Calculated properties

gas-phase reaction Ta(CH₃O)₂(CH₃)Cl₂ + CH₃OH → Ta(CH₃O)₃Cl₂ + CH₄ | PBE0-D3(BJ)//ωB97X-D3(BJ) (remark: the same calculation in ωB97M-V missed its lab check on activation energies) | ΔH‡ (298 K, singlet path, vs. separated reactants): 0.8 kJ mol⁻¹
reaction HfF₄* + SiCl₃* → HfF₃* + SiCl₃F* on HfSi(210) with Si termination (axis convention b < c < a) | harmonic transition-state theory on optB88-vdW//rev-vdW-DF2 (remark: the same calculation in rev-vdW-DF2 missed its lab check on barriers; further bonds break past the saddle) | log10 of the forward rate constant in site⁻¹ s⁻¹ at 200 °C and unit coverages: -10.2 | log10 of the forward rate constant in site⁻¹ s⁻¹ at 300 °C and unit coverages: -5.9 | log10 of the forward rate constant in site⁻¹ s⁻¹ at 400 °C and unit coverages: -2.9 | common logarithm of the rate constant of the back reaction in s⁻¹ per site, at 300 °C and unit coverages: 13.1
gallium(III) antimonide in F-43m, antimony recoil atom, single 11.9 eV recoil along [0.32 -0.48 1] in a 144-atom cell at 0 K, 4-fold Ga coordination, launched 26° from the vector to a bonded neighbour, initial line of flight passing 1.2 Å from the Ga atom 2.4 Å ahead | HSE06 on r²SCAN geometries (remark: not checked against measurements) | total formation energy of the relaxed residual defects: 4.66 eV
Rh(acac)(CO)₂* → Rh(CO)₂* + acac* on Rh(100), acac: acetylacetonate | harmonic transition-state theory on optB88-vdW//rev-vdW-DF2 (remark: the same calculation in rev-vdW-DF2 missed its lab check on barriers) | log10 of the forward rate coefficient in s⁻¹ at 200 °C: 3.7 | log10 of the forward rate coefficient in s⁻¹ at 300 °C: 5.5 | log10 of the forward rate coefficient in s⁻¹ at 400 °C: 6.8 | common logarithm of the rate constant of the back reaction in s⁻¹ per site, at 300 °C and unit coverages: 5.9 | base-10 logarithm of the reactive sticking coefficient at 300 °C: 0.0
one Cl atom replacing one O atom in a-InGaZnO₄ at a reduced density of 5.53 g/cm³, per-site values, averaged | r2SCAN meta-GGA (remark: a learned potential made the glass; not checked against measurements; a lower hop is often missed; one hop doesn't show how mobile it is; the sites that gave a value needn't be typical) | minimum migration barrier for a single Cl hop in the +1 charge state: 0.92 eV
Se substituted for the threefold N of a dangling bond backed by two Al and one Ga, near the interface of Si₃N₄ with the polar faces of Al₀.₂₅Ga₀.₇₅N, d = 1.0 Å into Al₀.₂₅Ga₀.₇₅N, interface 2: N-polar Al₀.₂₅Ga₀.₇₅N(000-1)/Si₃N₄ | HSE06 hybrid DFT (remark: one site in one model; a metastable level; the carrier is trapped on other atoms nearby; its depth differs with its charge; this method missed its lab check) | trap energy ET − EV for the +1/0 transition, with respect to the Al₀.₂₅Ga₀.₇₅N valence band: 1.10 eV
polar Pca2₁ ZrO₂ with cation-site Y and anion-site Cl fractions of 6.25% and 3.12% respectively, σ = 0, one Zr₃₀Y₂O₆₂Cl₂ SQS supercell, coherent polarization reversal with polar/spacer layer exchange | HSE06 on r²SCAN+rVV10 geometries (remark: the band's highest image may be no saddle; another path to the same state is lower) | calculated energy gap (at the transition state): 5.8 eV
Ga7AlAs8 in F-43m, Co on Al's site, an ordered alloy | DD-RSH-CAM (remark: this charge state isn't settled) | nearest-neighbour Co–As distance, charge state -1: 2.46 angstrom | Co off-site displacement, q = -1: 0.02 angstrom
monoclinic hafnium dioxide in P2₁/c, carbon–tungsten defect pair (C_O–W_Hf), charge -1, spin 1/2, on the O site with 4 Hf at a mean 2.20 Å, about C1 symmetry, nucleus: W with 1 C at 1.85 Å and 6 O at 2.00 to 2.71 Å, part of the defect and with the most spin | DD-PBE0 on HSE06 geometries (remark: transition-metal guests' couplings missed their lab check; the orbital term is left out, and may be large; the isotropic part lacks core polarization) | b(¹⁸³W) (hyperfine tensor with A∥ = a + 2b): -34.1 MHz
amorphous In-Ga-Zn oxide (In:Ga:Zn = 1:2:1), In atom (bonded to 4 O; to 6 O without the defect; 3.82 Å from the defect) at an O vacancy holding one H (charge -1; as H on metal; the missing O was bonded to 1 In and 2 Ga; nearest metals Ga at 1.9 Å, Ga at 1.9 Å, Zn at 3.0 Å, Ga at 3.1 Å and Ga at 3.2 Å) | r2SCAN meta-GGA (remark: not checked against measurements; a learned potential made the glass; it may ionize in a larger cell; metals trap two of the electrons, and in HSE06 such forms are almost never as stable as charge +1; includes a lasting rearrangement of the glass; without the cell's charged background, about 0.2 eV higher per unit of positive charge; with the core hole its sign may differ) | In 1s binding energy shift in the initial-state approximation, relative to the In mean in the pristine film: 0.08 eV | In 1s binding energy shift in the initial-state approximation, relative to the same atom without the defect: 0.40 eV
Ge vacancy near the SiO₂/strained Si₀.₇₅Ge₀.₂₅(001) interface (in-plane lattice parameter of Si), 6.1 Å deep in Si₀.₇₅Ge₀.₂₅ from interface 2, site coordinated by 1 Ge and 3 Si | TASK (remark: one site in one model; a nearby site is lower; a lower state of another sort isn't counted; not converged with the cell's size; the same calculation in HSE06 missed its lab check) | effective Hubbard correlation energy U of the defect at charge 0: 0.54 eV | effective Hubbard correlation energy U of the defect at charge -1: 0.26 eV
bare (110) surface of rutile TiO₂, ligand transfer O* + SiF4 → O-SiF3* + F*, which hands F to a top Ti atom (originally bonded to 5 O), periodic surface cell, 1.15 nm² in area | HSE06-D3(BJ)//r²SCAN+rVV10 (remark: not checked against measurements; sensitive to the slab's thickness) | reactant adsorption energy before reaction (negative means binding): -0.66 eV | reaction energy relative to the separated reactants: -1.62 eV
CH₃CH(CH₃)OH(a) → CH₃CH(CH₃)O(a) + H(a) on Ru(0001) precovered with 1.3 2,4-dimethylpentadienyl/nm², 1.59 nm² cell, dmpd: 2,4-dimethylpentadienyl | r²SCAN+rVV10//rev-vdW-DF2 (remark: the same calculation in rev-vdW-DF2 missed its lab check on clean surfaces' barriers) | reaction barrier measured from the adsorbed reactant: 0.60 eV
Ti₅Si₃(0001) slab with one Ga atom substituted at the Ti site 0.2 Å below its Si/Ti-terminated surface | rev-vdW-DF2 | Ga height above the topmost atoms of the clean surface: -0.25 angstrom | off-site displacement of Ga: 0.33 angstrom | nearest-neighbor Ga–Si distance: 2.68 angstrom | nearest-neighbor Ga–Ti distance: 2.80 angstrom | Bader net atomic charge Q(Ga): -0.31 e | largest shift in a host atom's position: 0.27 angstrom
A-lanthanum(III) oxide, zirconium–hydrogen defect pair (Zr_La–Hᵢ), charge -2, atom: O with 1 Zr at 2.13 Å and 4 La at 2.73 to 2.75 Å, 2.1 Å from the defect | r²SCAN ΔSCF (remark: such values missed their lab check) | O 1s binding energy shift with respect to the corresponding site in the pristine bulk: 0.30 eV | O 1s core-level binding energy shift relative to the average over O sites in the perfect crystal: 0.04 eV | O 1s initial-state CLS vs. the equivalent site in defect-free bulk: 0.25 eV | screening contribution to the O 1s binding-energy shift with respect to the corresponding site in the pristine crystal: 0.05 eV
amorphous In-Ga-Zn oxide (In:Ga:Zn = 1:1:2), hydroxyl's O at interstitial H (charge -1; with two electrons trapped on metals) | r2SCAN meta-GGA (remark: such values missed their lab check; a learned potential made the glass; most sites may ionize in a larger cell; some sites aren't minima in HSE06; most sites include a lasting rearrangement of the glass; most sites are probably less stable than at charge +1) | average absolute ¹⁷O quadrupole coupling constant C_Q for 33 sites: 5.43 MHz | minimum magnitude of the ¹⁷O quadrupolar coupling constant C_Q over 33 sites: 2.83 MHz | max abs(C_Q) of ¹⁷O over 33 sites: 7.17 MHz | 1σ dispersion in the magnitude of C_Q (e²qQ/h) for ¹⁷O over 33 sites: 1.03 MHz | average absolute ¹⁷O quadrupole coupling constant C_Q for the 3 sites where O is bonded to 1 Ga and 1 Zn: 5.79 MHz | average absolute ¹⁷O quadrupole coupling constant C_Q for the 3 sites where O is bonded to 2 In and 1 Ga: 4.85 MHz
perovskite-structured LaLuO₃, (110) film, biaxial ε∥ = -2%, SG Pnma | DD-PBE0 on r²SCAN+rVV10 geometries (remark: not checked against measurements; 4f levels left out) | calculated energy gap: 6.9 eV
bare AlN (10-10) substrate, C atom (in C2H6N; bonded to 3 H and N; C-N 1.46 Å) of the adsorbed product of the step Ti(NMe2)4 → Ti(NMe2)3* + NMe2*, adsorption density 1.08 nm⁻² | HSE06 ΔSCF on r²SCAN+rVV10 geometries (remark: not checked against measurements; the product may have lower forms) | core-level C 1s binding-energy shift relative to C bonded to 3 H and N in gaseous Ti(NMe2)4, a mean over 8 such atoms: -0.95 eV
α-quartz SiO2(10-10) with 7.6 vicinal silanols per nm², N atom (in C5H16NSi, which has no bond to the surface; bonded to H, 2 C and Si; donating an H bond to O) of reacted SiMe3(NMe2) (turned into C5H16NSi (with H from the slab, with no bond to the surface)), coverage 0.76 per nm² | r²SCAN ΔSCF on r²SCAN+rVV10 geometries (remark: not checked against measurements; other products may be lower) | N 1s CLS (reference: N bonded to 2 C and 1 Si in gaseous TMSDMA): 2.54 eV | N 1s XPS binding energy shift due to initial-state effects, relative to N attached to 2 C and Si in N-(trimethylsilyl)dimethylamine (TMSDMA) vapor: 3.29 eV | N 1s XPS shift, final-state part (ref. N bonded to 2 C and 1 Si in SiMe3(NMe2) gas): -0.75 eV
FeSi-type RuSi in P213, interstitial Mn | HSE06 hybrid DFT (remark: an unsure finite-size correction; a lower state may be missing; a charge may not be stable; this method missed its lab check on levels) | zero-phonon line for electron capture in charge state +1: 0.43 eV | reorganisation energy λ for electron capture by a centre of charge +1: 0.07 eV | peak emission energy Eem for electron capture at charge +1 (if radiative): 0.35 eV | emission FWHM at 300 K for electron capture in charge state +1: 0.14 eV
amorphous SiOₓ with x = 1.75 (modelled as Si40O70), reaction Si-O + HBr → Si-Br + H-O of one molecule with one Si-O bond, at one 1.63 Å bond picked as typical, with the attacked Si bonded to 3 O and 1 Si, and the leaving O to 2 Si at an angle of 147° to the bond | rev-vdW-DF2 on r²SCAN+rVV10 geometries (remark: barely checked against measurements; the glass is a bond-switching model; probably about 0.2 eV too low, to judge by coupled cluster on molecules; the attacked bond doesn't fully break; a higher saddle may lie on the way) | saddle-point energy (isolated molecule + pristine glass taken as zero): 1.53 eV | activation energy relative to the molecule's lowest-energy state next to the bond: 0.67 eV
monoclinic ZrO2 in P21/c, Y on Zr's site, charge +1, spin 1, about C1 symmetry, nucleus: Zr with 7 O at 2.09 to 2.17 Å, 2.17 Å from the atom with the most spin | PBEsol on HSE06 geometries (remark: a lower, rearranged state exists; the isotropic part is numerically unsure by about 3 MHz; the isotropic part lacks core polarization) | ⁹¹Zr Fermi contact term A_iso: 9.34 MHz
Si-Si oxidation step for SiGe in aqueous H₂O₂ (cluster model: Si(OH)₃-Si(SiH₃)(GeH₃)₂), 3 more waters included explicitly, 1 mol dm⁻³ etchant, oxidation proceeds stepwise | PBE0-D3(BJ)/SMD//B3LYP-D4 (remark: this method missed its lab check) | Gibbs free energy of the reactant complex relative to the separated reactants at 25 °C: 6.0 kJ mol⁻¹ | G(TS1) − G(separated reactants) for Si–O bond formation with H transfer at 25 °C: 67.6 kJ mol⁻¹ | Gibbs free energy change for forming the intermediate adduct from the separated reactants at 25 °C: 65.2 kJ mol⁻¹ | relative Gibbs energy of TS2 at 25 °C (forming Si–O, breaking Si–Si and O–O, 2 H transfers, separated reactants = 0): 82.4 kJ mol⁻¹ | relative Gibbs energy of the post-reaction complex (25 °C, separated reactants as zero): -485.8 kJ mol⁻¹
initially bare Al(111), then modified (added O: 3.6 per nm²), recoil ejection of AlO from the surface, kick along the outward normal to the group AlO as a whole with ligands that it shared with its neighbours, which has 6 Al-Al, 1 Al-O and 2 O-Al bonds to the surface and whose Al lies 0.61 Å below the highest atom, 0.83 nm² cell at 0 K | r2SCAN meta-GGA | mean length of its Al–Al bonds with the surface prior to the kick: 2.84 angstrom | Al–O distance (bond to the surface, before recoil): 1.82 angstrom | mean length of its O-Al bonds to the surface before the kick: 1.83 angstrom | Al–O distance inside the group before the recoil kick: 1.82 angstrom | Σq_Bader of the group before the kick: -0.39 e | initial Bader charge of the Al recoil atom: 1.35 e
amorphous In-Ga oxide (In:Ga = 1:1), O atom (bonded to 3 Ga; 2.81 Å from the defect) at interstitial H (charge -1; as a hydroxyl; nearest metals In at 2.4 Å, Ga at 2.6 Å, In at 2.8 Å, Ga at 3.1 Å and Ga at 3.3 Å) | r2SCAN meta-GGA (remark: such values missed their lab check; a learned potential made the glass; metals trap two of the electrons, and in HSE06 such forms are almost never as stable as charge +1) | ¹⁷O quadrupolar coupling constant C_Q: 3.72 MHz | EFG tensor asymmetry: 0.75
initially bare GaN(10-10), after replacing 4.1 N per nm² by 3 Br each, reaction N(surface) + 3 HBr(g) → 3 Br(surface) + NH3(g), 0.99 nm² cell | RPBE//r²SCAN+rVV10 (remark: not checked against measurements; a rebuilt layer, which a real surface needn't reach) | mean reaction energy between zero coverage and this coverage: -2.49 eV | ΔEr averaged over the coverage interval starting at 3.0 nm⁻² and ending at this coverage: -1.83 eV
TiO₂ (anatase, 16 f.u.) with Ti partially replaced by 2 Y and 1 W, space group P1, fully optimized lattice, most stable atomic arrangement found | r²SCAN+rVV10 (remark: not checked against measurements) | smallest unit cell dimension: 3.774 angstrom | intermediate unit-cell dimension: 3.845 angstrom | maximum lattice parameter: 10.028 angstrom | unit-cell volume per formula unit (V/Z): 36.37 Å³ | max. displacement from ideal site: 0.68 angstrom
Ia-3 phase of In₂O₃ with zirconium incorporated at 1.56% of its indium sites (4.8×10²⁰ dopants per cm³), neutral dopants periodically arranged on sites of symmetry 2 with 6-fold oxygen coordination, undoped lattice constants from r2SCAN, SOC omitted | TASK on r²SCAN geometries (remark: not checked against measurements; another form is close in energy, and other methods may prefer it) | εF − εc for the undoped host with a jellium background at matched electron concentration: 0.761 eV
bare Cu₂O (111) substrate, Mo atom (bonded to 6 C, and to 2 Cu of the surface) of intact adsorbed Mo(CO)6, adsorption density 0.81 nm⁻² | r²SCAN ΔSCF on r²SCAN+rVV10 geometries (remark: its lab check passed, but had no case like this; another termination may be more stable; the surface is metastable, as it has a lower form; partly dissociated, with a bond stretched by over 18%; includes a rearrangement of the slab; its calibration, in a metal, may not carry over; a bond of the surface opens; less sure, as electrons probably drifted into a level that the hole pulls down; less sure for a transition metal in a compound) | Mo 3d5/2 core ionization energy (relative to the vacuum level of the surface with no adsorbate, calibrated using one experimental peak): 233.83 eV
a-InGaZnO (In:Ga:Zn = 2:1:1), O atom (of those within 4 Å) whose 1s level changes most at an O vacancy (charge +2) | LAK with a full core hole on r²SCAN geometries (remark: such values missed their lab check; a learned potential made the glass; some sites aren't minima in HSE06; some sites include a lasting rearrangement of the glass) | O K-edge centroid scatter (1σ, 34 sites): 0.26 eV | center of gravity of the O K-edge absorption between 528 and 548 eV, averaged over the 4 sites with 2 In and 1 Ga nearest neighbors (1 eV broadening, calibrated against the experimental ZnO peak): 538.36 eV | mean O K-edge centroid energy for O bonded to 2 In, 1 Ga and 1 Zn (4 sites, 528–548 eV window, 1 eV broadening, calibrated against the experimental ZnO peak): 538.58 eV | center of gravity of the O K-edge absorption between 528 and 548 eV, averaged over the 3 sites with 2 In and 2 Zn nearest neighbors (1 eV broadening, calibrated against the experimental ZnO peak): 538.33 eV | center of gravity of the O K-edge absorption between 528 and 548 eV, averaged over the 3 sites with 3 In and 1 Ga nearest neighbors (1 eV broadening, calibrated against the experimental ZnO peak): 538.33 eV | mean O K-edge centroid energy for O bonded to 1 In, 1 Ga and 1 Zn (6 sites, 528–548 eV window, 1 eV broadening, calibrated against the experimental ZnO peak): 538.51 eV
zinc-blende aluminium arsenide, beryllium–vacancy defect pair (Be_Al–V_As), charge -1, Cs symmetry, local vibrational mode: the 2nd highest of 3 | PBEsol at r²SCAN's lattice | harmonic frequency calculated in the 64-atom host supercell with one k-point: 551 1/cm
(111) surface of β-PbF₂, reaction Pb* + 2 F* + Zn(C2H5)2(g) → Pb vacancy + PbF(C2H5)(g) + ZnF(C2H5)(g) at a top Pb atom (originally bonded to 7 F), periodic surface cell, 1.35 nm² in area | rev-vdW-DF2//r²SCAN+rVV10 (remark: r2SCAN+rVV10 missed its lab check on which materials etch; may include a rearrangement of the surface; the vacancy's form may be peculiar to r2SCAN+rVV10) | net reaction energy per atom removed: 3.66 eV